DFT results

orthorhombic Ti4Co2Ge3 (Amm2, No. 38) by r2SCAN meta-GGA → B0 148 GPa
trigonal SrTe2O7 (P31, No. 144) by r2SCAN meta-GGA → B0 107 GPa
triclinic Li16Ni4SiO4(PO4)7 (P1, No. 1) by r2SCAN+U → B0 53 GPa
rhombohedral FeGa (R-3m, No. 166) by r2SCAN meta-GGA → B0 129 GPa
rhombohedral bismuth monoselenide (BiSe) (R3m, No. 160) by DFT-LDA → B0 49 GPa
tetragonal Hf4TaN5 (I4/m, No. 87) by r2SCAN meta-GGA → B0 293 GPa
monoclinic KNa3GeNb2TeO12 (C2/m, No. 12) by DFT (PBEsol) → B0 122 GPa
rhombohedral GaSb3O6(PO4)2 (R-3m, No. 166) by r2SCAN+rVV10 → B0 153 GPa
monoclinic Ti19V4O48 (C2/m, No. 12) by r2SCAN+U → B0 199 GPa
cubic Ba2Ta2O7 (Fd-3m, No. 227) by r2SCAN meta-GGA → B0 168 GPa
orthorhombic Co5Al3 (Cmmm, No. 65) by r2SCAN meta-GGA → B0 190 GPa
LuScTi4Ni8Pd10 (P4/mmm) by r2SCAN meta-GGA → B0 185 GPa